First-principles data

Calculations on the rupture of the Si–Si bond in SiH(SiH₃)₂-SiH₃ (a cluster representing silicon) on acid hydrolysis with H₃O⁺ in aqueous medium (extra explicit H2O: 3, etchant: 1 mol/L, pathway: direct, no adduct) with ωB97M-V/SMD//B3LYP-D4 (remark: this method missed its lab check; probably too high, as the hydronium must stay beside the bond) yield an electronic energy of the reactant complex relative to the isolated reactants of -19.7 kJ mol⁻¹, an electronic energy of the transition state relative to the separated reactants (Si-O forms, Si-Si breaks and 2 H transfers) of 132.3 kJ/mol and an electronic energy of the post-reactive complex measured from the reactants at infinite separation of -59.7 kJ mol⁻¹.
Calculations on the aqueous-phase reaction of H₃PO₄, aided by H₃O⁺, with the silicon nitride model compound Si(NH₂)₃-NHSiH₃ to break the Si–N bond (associative route in 1 M pre-associated etchant with 3 extra explicit solvent waters) with ωB97M-V/SMD//B3LYP-D4 (remark: this method missed its lab check) yield an electronic energy of the reactant complex relative to the isolated reactants of -107.7 kJ mol⁻¹, an electronic energy of the first transition state (Si-O bond formation) relative to the separated reactants of -104.6 kJ mol⁻¹, a first-intermediate (adduct) electronic energy relative to the free reactants of -187.6 kJ mol⁻¹, a relative electronic energy of TS2 (H transfer, separated reactants as zero) of -163.2 kJ mol⁻¹, an electronic energy of the addition intermediate Int2 relative to the separated-reactant asymptote of -191.8 kJ mol⁻¹ and a relative electronic energy of TS3 (Si–O bond forming, separated reactants = 0) of -171.9 kJ mol⁻¹.
With ωB97M-V/SMD//B3LYP-D4, we obtain for the aqueous Si(NH₂)₃-NHSi(CH₃)₃ + OH⁻ reaction (Si–N cleavage, SiCN cluster model) (3 extra explicit H2O, [etchant] = 1 M, associative pathway) (remark: this method missed its lab check) an electronic energy of the reactant complex relative to the isolated reactants of -43.4 kJ mol⁻¹, an electronic energy of the first transition state (Si-O bond formation) relative to the separated reactants of -6.1 kJ mol⁻¹, a first-intermediate (adduct) electronic energy relative to the free reactants of -35.7 kJ mol⁻¹, a relative electronic energy of TS2 (H transfer, separated reactants as zero) of -11.9 kJ mol⁻¹, an electronic energy of the addition intermediate Int2 relative to the separated-reactant asymptote of -30.0 kJ mol⁻¹ and a TS3 electronic energy (Si-N bond breaks, vs. free reactants) of -27.8 kJ mol⁻¹.
With ωB97M-V/SMD//B3LYP-D4, we obtain for the aqueous cleavage of the Si-N bond of SiH(OH)2-NHSiH3 (a cluster model of silicon nitride) by HF (3 further explicit waters, etchant at 1 mol/L, associative path) (remark: this method missed its lab check) an electronic energy of the reactant complex relative to the isolated reactants of -33.7 kJ mol⁻¹, an electronic energy of the first transition state (Si-F bond formation) relative to the separated reactants of -23.8 kJ mol⁻¹, a relative electronic energy of the adduct intermediate (separated reactants set to zero) of -84.9 kJ mol⁻¹, an electronic energy of TS2 (Si-N bond cleavage) relative to the separated reactants of -70.4 kJ mol⁻¹ and an electronic energy of the post-reactive complex measured from the reactants at infinite separation of -89.8 kJ mol⁻¹.
With ωB97M-V/SMD//B3LYP-D4, we obtain for aqueous Ge–Si hydrolysis (cluster: Ge(SiH₃)(OH)₂-SiH₃, model for: SiGe, reagent: H2O, assisting species: NH₃) (3 extra explicit H2O, [etchant] = 1 M, associative pathway) (remark: this method missed its lab check) an electronic energy of the reactant complex relative to the isolated reactants of -50.2 kJ mol⁻¹, a TS1 electronic energy relative to infinitely separated reactants (Ge-O bond forming, H transferring) of -17.6 kJ mol⁻¹, a first-intermediate (adduct) electronic energy relative to the free reactants of -18.3 kJ mol⁻¹, an electronic energy of IM2 (bond cleaved, new group attached to the centre) with respect to the isolated reactants of 41.4 kJ mol⁻¹, a relative electronic energy of TS3 (H transfer, separated reactants set to zero) of 55.8 kJ mol⁻¹ and an electronic energy of the post-reactive complex measured from the reactants at infinite separation of -61.9 kJ mol⁻¹.
Calculations on B-N bond breaking by F⁻(aq) in SiBN modeled as a B(OH)₂-NHSiH₃ cluster (3 extra explicit H2O, [etchant] = 1 M, associative pathway) with ωB97M-V/SMD//B3LYP-D4 (remark: this method missed its lab check) yield an electronic energy of the reactant complex relative to the isolated reactants of -46.0 kJ mol⁻¹, an electronic energy of the first transition state (B-F bond formation) relative to the separated reactants of -3.2 kJ mol⁻¹, a first-intermediate (adduct) electronic energy relative to the free reactants of -29.3 kJ mol⁻¹, a relative electronic energy of TS2 (H transfer, separated reactants as zero) of 2.9 kJ mol⁻¹, an electronic energy of the addition intermediate Int2 relative to the separated-reactant asymptote of -3.2 kJ mol⁻¹ and a relative electronic energy of TS3 (H transfer, separated reactants set to zero) of 14.5 kJ mol⁻¹.
Calculations on the aqueous reaction of water with the GeO₂ model cluster Ge(OH)₂F-OGe(OH)₃ that breaks the Ge–O bond (neat H₂O, associative path, 3 added explicit H₂O) with ωB97M-V/SMD//B3LYP-D4 (remark: this method missed its lab check) yield an electronic energy of the reactant complex relative to the isolated reactants of -61.5 kJ mol⁻¹, an electronic energy of the first transition state (Ge-O bond formation) relative to the separated reactants of -52.5 kJ mol⁻¹, a first-intermediate (adduct) electronic energy relative to the free reactants of -71.1 kJ mol⁻¹, a relative electronic energy of TS2 (H transfer, separated reactants as zero) of -62.0 kJ mol⁻¹, an electronic energy of the addition intermediate Int2 relative to the separated-reactant asymptote of -62.1 kJ mol⁻¹ and a relative electronic energy of TS3 (H transfer, separated reactants set to zero) of -47.3 kJ mol⁻¹.
With ωB97M-V/SMD//B3LYP-D4, we obtain for the aqueous cleavage of the Si-N bond of Si(OSiH3)3-NHSiH3 (a cluster model of silicon oxynitride) by HF2⁻ (3 further explicit waters, etchant at 1 mol/L, associative path) (remark: this method missed its lab check) an electronic energy of the reactant complex relative to the isolated reactants of -37.7 kJ mol⁻¹, an electronic energy of the first transition state (Si-F bond formation) relative to the separated reactants of -33.2 kJ mol⁻¹, a first-intermediate (adduct) electronic energy relative to the free reactants of -53.8 kJ mol⁻¹, a relative electronic energy of TS2 (H transfer, separated reactants as zero) of -35.8 kJ mol⁻¹, an electronic energy of the addition intermediate Int2 relative to the separated-reactant asymptote of -74.1 kJ mol⁻¹ and a TS3 electronic energy (Si-N bond breaks, vs. free reactants) of -45.9 kJ mol⁻¹.